| Compound | Symmetry | Method | Remark | Volume [Å³/atom] |
|---|---|---|---|---|
| Mn3Ni3AsP2 | P-6, No. 174 | DFT-PBE | not the ground state | 11.9 |